First-principles data

Q: What does r2SCAN+SOC give for ScPtP in P-6m2?
A: The ΔEf is -1.34 eV atom⁻¹.

Q: What does r2SCAN+rVV10 give for WNi2Pd2 in Cm?
A: The volume per atom is 13.0 Å^3/atom.

Q: What does GGA-PBEsol give for Hf2TiCN2 in I4/mmm?
A: The ab-plane electron-phonon resistivity at 300 K is 10.14 μΩ cm, the e-ph resistivity at 300 K (I ∥ c) is 27.46 μΩ cm, the electron-phonon mass enhancement parameter λ is 0.419 and the electronic MFP λe (T = 300 K) is 8.174 nm.

Q: What does PET-MAD-S 1.6 (machine-learned potential) give for CsKZrF6 in P312?
A: The volume per atom is 23.1 Å^3/atom.